{"compound": "cubic boron arsenide", "space_group": "F-43m, cubic", "system": "interstitial nitrogen atom", "method": "r2SCAN", "nearest-neighbour distance d_NN of N (neighbour: B), charge +1 [angstrom]": 1.38, "nearest-neighbour distance d_NN of N (neighbour: B), charge 0 [angstrom]": 1.46}